First-principles data

We ran r2SCAN on an O atom (bonded to 2 In and 1 Zn; 3.78 Å from the defect) at interstitial H (charge +1; as a hydroxyl; nearest metals Zn at 2.3 Å, Zn at 2.4 Å, Zn at 2.5 Å, Zn at 2.6 Å and In at 2.7 Å) in non-crystalline In–Ga–Zn oxide with [In]:[Ga]:[Zn] = 1:1:4 (remark: such values missed their lab check; a learned potential made the glass) and found that its quadrupole coupling C_Q of ¹⁷O is 5.34 MHz and its field-gradient asymmetry η is 0.34.
When a substitutional Cd impurity at the Zn site in ZnO (zinc(II) oxide) (neutral, 1e20 defects/cm³, averaged over directions) is calculated with PBEsol (partly with r2SCAN force constants) + T-matrix and Boltzmann transport (remark: the same calculation in r2SCAN missed its lab check), the lattice thermal conductivity at 300 K (with only the defect's mass change) is 40.3 W/(m K) and the lattice thermal conductivity at 300 K (with only the defect's force-constant change) is 39.8 W/(m K).
When an O atom (bonded to H and C, and to Mo of the surface; donating an H bond to O) of intact adsorbed acetylacetone (enol) on bare Mo(110) (coverage 0.89 per nm²) is calculated with PBEsol ΔSCF on r2SCAN+rVV10 geometries (remark: not checked against measurements), the core-level O 1s binding-energy shift (relative to O bonded to H and C in gaseous Hacac, after adding the adsorbate-free surface's work function) is -1.15 eV.
We ran PBEsol ΔSCF on HSE06 geometries on an O atom (bonded to 1 Si at 1.64 Å and 2 Hf at 2.08 to 2.35 Å; at the interface) in a stack of monoclinic HfO₂(001) slab supported on non-crystalline SiO₂ (remark: atoms' shifts narrowly missed their lab check; one small model of the interface) and found that its core-level O 1s binding-energy shift (relative to the mean line inside the monoclinic HfO2) is 1.10 eV, its initial-state part of the O 1s shift (relative to the mean line inside the monoclinic HfO2) is 0.48 eV and its final-state (screening) part of the O 1s shift (relative to the mean line inside the monoclinic HfO2) is 0.62 eV.
We ran detailed balance with unit sticking on RPBE//rev-vdW-DF2 on MoI₄(ads) on the mixed Mo–Si termination of tetragonal MoSi₂(110) (remark: the same calculation in rev-vdW-DF2 missed its lab check on binding energies) and found that its log10 of the desorption rate constant in s⁻¹ (200 °C) is -20.8, its log10 of the desorption rate constant in s⁻¹ (300 °C) is -13.9 and its log10 of the desorption rate constant in s⁻¹ (400 °C) is -9.1.
When an O atom (bonded to 1 In, 1 Ga and 2 Zn; 3.74 Å from the defect) at interstitial H (charge +1; as a hydroxyl; nearest metals Ga at 2.7 Å, In at 2.8 Å, In at 2.8 Å, In at 2.8 Å and Zn at 2.9 Å) in non-crystalline In–Ga–Zn oxide with [In]:[Ga]:[Zn] = 3:1:2 is calculated with LAK on r2SCAN geometries (remark: such values missed their lab check; a learned potential made the glass; includes a lasting rearrangement of the glass), the quadrupole coupling C_Q of ¹⁷O is 2.97 MHz.
We ran rev-vdW-DF2 on CH₃CCH on Cu(111) and found that its shortest bond from adsorbate C to surface Cu is 2.04 Å, its C-H bond length within the adsorbate is 1.10 Å and its longest C-C bond length within the adsorbate is 1.51 Å.
We ran r2SCAN+rVV10 on the band of the Ge-Si stretch of SiH bonded to two Cl and Ge (mixed with the skeletal bend at SiH bonded to two Cl and Ge; one mode per cell) at the reacting site after the step SiH2Cl2(g) → SiHCl2* + H* (at neighbouring atoms of two dimers in one row (bare Ge and bare Ge)) on bare Si(001)-2×1 (2.4 nm² cell) (remark: the product may have lower forms) and found that its mean length of the stretching bonds is 2.359 Å, its Cartesian force constant between the bond's two atoms (along the bond) is 9.2 eV/Å² and its share of the named motion in the band is 66 %.
We ran ωB97M-V//r2SCAN+rVV10 on the reaction AlCl3(g) → AlCl2* + Cl* (dissociative adsorption; AlCl2 goes to the N atom and Cl to the Ga atom) at two top atoms that surface each other across a trough (bare Ga and bare N) on clean GaN(10-10) (1.32 nm² cell) (remark: not checked against measurements) and found that its adsorption energy before reaction (negative if bound) is -3.54 eV and its reaction energy (from the separated reactants to the product) is -3.40 eV.
When H interstitial in an amorphous In-Ga mixed oxide (In:Ga = 2:1 by moles of metal) (charge -1, with H bonded to In at 1.78 Å, In at 2.00 Å, and 2.22 Å from the nearest O) is calculated with r2SCAN (remark: a learned potential made the glass; this method's wavenumbers just missed their lab check), the highest harmonic wavenumber of H is 1625 cm-1 and the Bader charge of H is -0.41 e.
We ran r2SCAN+rVV10 on a W atom (in F5W; bonded to 5 F, and to C of the surface) of reacted WF6 (split into CH3F5W (with CH3 from the slab, with no bond to the surface) and F (on Si)) on SiO₂(101) (α-cristobalite, 4.9 Si–CH₃ nm⁻²) (coverage 0.61 per nm²) (remark: other products may be lower) and found that its shortest bond length W-F is 1.85 Å, its longest bond length W-F is 1.86 Å, its bond length W-C (to the surface) is 2.11 Å and its height above the adsorbate-free surface's top heavy atom is 1.6 Å.
When the gas-phase dissociative ionization e⁻ + Te(OMe)2 → Te(OMe)⁺ + OCH3 + 2 e⁻ is calculated with r2SCAN-D4//ωB97X-D3(BJ) (remark: not checked against measurements), the thermochemical threshold energy at 0 K is 10.41 eV.
When the gas-phase reaction Sn(NMe2)4 + H2S → Sn(NMe2)3(SH) + HNMe2 is calculated with PBE0-D3(BJ) (remark: not checked against measurements), the reaction enthalpy at 298 K is -69.1 kJ/mol and the reaction entropy at 298 K and 1 bar is 43 J/(mol K).
We ran harmonic transition-state theory on rev-vdW-DF2 on the reaction SiH3SiH2SiH2* → SiH3SiH2* + SiH2* on Si/Ti-terminated C54-TiSi2(131) (axes a < b < c) (remark: this method missed its lab check on barriers; an adsorbate has partly split; the barrier may be too low, as DFT didn't follow the whole path) and found that its log10 of the backward rate constant in s⁻¹ (300 °C, per site at unit coverages) is -0.6.
When a substitutional As impurity at the Zr site in m-zirconium dioxide (charge -2, spin 1/2, about C1 symmetry, nucleus: O with 3 Zr at 2.05 to 2.16 Å, 2.42 Å from the atom with the most spin) is calculated with DD-PBE0 on HSE06 geometries (remark: this charge is never the stable one), the isotropic ¹⁷O hyperfine coupling a is -24.4 MHz, the axial ¹⁷O hyperfine coupling b (A∥ = a + 2b) is -4.65 MHz and the net spin on the atom (in its Voronoi cell) is 0.042 electrons.
We ran DD-PBE0 on interstitial O in amorphous In-Ga-Zn oxide (In:Ga:Zn = 10:1:1) (at a site where it rests at charge 0 as a peroxide ion, with O bonded to Zn at 2.10 Å, In at 2.28 Å, and O bonded to In at 2.18 Å, In at 2.19 Å, In at 2.37 Å) (remark: a learned potential made the glass; not checked against measurements, and a related check on crystals missed; a single hole may be bound too weakly; one site in one model; includes a lasting rearrangement of the glass) and found that its transition level below conduction band (0/-1) is 0.33 eV, its transition level below conduction band (-1/-2) is 1.19 eV, its transition level above valence band (0/-1) is 2.47 eV and its transition level above valence band (-1/-2) is 1.61 eV.